| Formula | Symmetry | Theory | Remark | Result |
|---|---|---|---|---|
| Nb2C | P-3m1, no. 164 | DFT (r2SCAN) | - | mean atomic volume 14.1 Å³/atom |
| Sc2SeS2 | Immm, no. 71 | DFT (r2SCAN) | - | formation enthalpy -2.11 eV atom⁻¹ |
| (112)-oriented PtLa2Si2 surface | C2/m, no. 12 | DFT (r2SCAN) | - | electron work function 3.13 eV |
| CuMg2GaSe4 | I-42m | r2SCAN+rVV10 | - | density ρ 4.35 g/cm³; energy above the lowest-energy combination of other phases 42 meV atom⁻¹; cohesive energy per atom 3.68 eV atom⁻¹ |
| ScInTe2 | R-3m | hybrid DFT (HSE06) | without scattering by electrons | phonon thermal conductivity along a at 300 K from the BTE with HSE06 force constants 1.17 W m-1 K-1; κ_ph,b (300 K, HSE06 BTE) 1.17 W m-1 K-1; κ_L along c at 300 K (HSE06, phonon BTE) 0.74 W m-1 K-1; κ_L,avg (300 K, isotopically pure, BTE, HSE06) 1.03 W m-1 K-1; highest principal lattice thermal conductivity at 300 K from the Peierls–Boltzmann equation with the HSE06 hybrid functional 1.17 W m-1 K-1 |
| (10-1)-oriented Ba4AsSBr2 surface | P2/m, no. 10 | r2SCAN+rVV10 | - | surface formation energy 0.46 J/m² |
| NbBiO4 | P-1, no. 2 | DFT (r2SCAN) | - | magnetization M 0.00 Bohr magnetons per atom |
| (11-20)-oriented ordered Hg0.2Cd0.8Te surface | R3m, no. 160 | DFT (r2SCAN) | - | VBM depth below vacuum 5.41 eV |